DFT results

Crystal & Space group & Case & Functional & ¹¹⁵In nuclear quadrupole coupling constant [MHz] & ∫(ρ↑ − ρ↓) dV over the atom's Voronoi cell [electrons] \\
\hline
bixbyite indium sesquioxide & Ia-3 & interstitial nitrogen (N_i), charge 0, spin 1/2, about C1 symmetry, nucleus: In with 5 O at 2.12 to 2.24 Å and 1 N at 2.16 Å, 2.16 Å from the atom with the most spin & PBEsol on HSE06 geometries & -189 & 0.007 \\